DFT results

CoHfF6 (R-3) by r²SCAN+U, with faces that a learned potential relaxed and DFT didn't => energy of formation of a 5 nm nanocrystal based on surface slabs optimised with an ML potential instead of DFT -3.368 eV per atom